First-principles data

Calculations on CaAu in Cmcm, No. 63 with DFT (r2SCAN) yield a theoretical density of 7.81 g/cm3, an energy above the convex hull of competing phases of -43 meV atom⁻¹, an E_coh per atom of 3.60 eV per atom and a density of states at the Fermi level of 0.63 per eV per atom.
With r2SCAN+rVV10, we obtain for CsCuHg₂Si₂Te₆ in P-1, No. 2 a theoretical density of 5.57 g/cm3 and an E_coh per atom of 2.89 eV per atom.
Calculations on Ge₃Sb₂Se₆ in C2/m, No. 12 with r2SCAN+D4 yield a theoretical density of 5.41 g/cm3 and an energy above the convex hull of competing phases of 36 meV atom⁻¹.
Calculations on Y₂CTe in P6₃/mmc, No. 194 with r2SCAN+rVV10 yield a theoretical density of 5.93 g/cm3, an E_coh per atom of 5.84 eV per atom and a density of states at the Fermi level of 0.095 per eV per atom.
Calculations on Ba₇Ru₈O₃₂ in P1, No. 1 with DFT (r2SCAN) yield a theoretical density of 4.58 g/cm3, an energy above the convex hull of competing phases of 30 meV atom⁻¹, an E_coh per atom of 4.99 eV per atom and a density of states at the Fermi level of 0.28 per eV per atom.
Calculations on CsCu5AuP2 in P4/nmm with DFT (r2SCAN) yield a theoretical density of 6.97 g/cm3, an energy above the convex hull of competing phases of 15 meV atom⁻¹, an E_coh per atom of 3.60 eV per atom and a density of states at the Fermi level of 0.29 per eV per atom.
With DFT (r2SCAN), we obtain for Tb15P14 in I4/m a theoretical density of 6.80 g/cm3, an energy above the convex hull of competing phases of -6 meV atom⁻¹ and a density of states at the Fermi level of 0.18 per eV per atom.
With r2SCAN+rVV10, we obtain for HgCdBe₃Se₅ in C222₁, No. 20 a theoretical density of 5.79 g/cm3, an energy above the convex hull of competing phases of 48 meV atom⁻¹ and an E_coh per atom of 3.43 eV per atom.
With r2SCAN+rVV10, we obtain for AuO₂ in P4₂/mnm, No. 136 a theoretical density of 10.84 g/cm3, an energy above the convex hull of competing phases of 214 meV atom⁻¹, an E_coh per atom of 3.11 eV per atom and a density of states at the Fermi level of 0.27 per eV per atom.
With DFT (r2SCAN), we obtain for IrPt₃Cu₂In₂ in Fmmm, No. 69 a theoretical density of 15.40 g/cm3, an E_coh per atom of 4.89 eV per atom and a density of states at the Fermi level of 0.364 per eV per atom.
Calculations on ScRh₃Au₂ in P-3m1, No. 164 with DFT (r2SCAN) yield a theoretical density of 13.14 g/cm3, an energy above the convex hull of competing phases of 76 meV atom⁻¹, an E_coh per atom of 4.94 eV per atom and a density of states at the Fermi level of 0.70 per eV per atom.
With r2SCAN+rVV10, we obtain for K2SrO2 in P-3m1 a theoretical density of 3.38 g/cm3, an energy above the convex hull of competing phases of 99 meV atom⁻¹ and an E_coh per atom of 3.74 eV per atom.
With DFT (r2SCAN), we obtain for SrCuZnGaS₄ in P3₁, No. 144 a theoretical density of 4.04 g/cm3, an energy above the convex hull of competing phases of 55 meV atom⁻¹ and an E_coh per atom of 3.89 eV per atom.
Calculations on Cs₉SbTe₃ in P4/mmm, No. 123 with r2SCAN+rVV10 yield a theoretical density of 3.97 g/cm3 and an E_coh per atom of 2.35 eV per atom.
Calculations on Pd₂AlTe in P4/nmm, No. 129 with DFT (r2SCAN) yield a theoretical density of 7.69 g/cm3, an energy above the convex hull of competing phases of 36 meV atom⁻¹, an E_coh per atom of 4.15 eV per atom and a density of states at the Fermi level of 0.53 per eV per atom.
With DFT (r2SCAN), we obtain for CdGeO₃ perovskite a theoretical density of 7.54 g/cm3, an energy above the convex hull of competing phases of 82 meV atom⁻¹ and an E_coh per atom of 4.26 eV per atom. As measured, CdGeO3 (diopside type, C2/c) has a density of 5.7 g/cm³ (direct density measurement).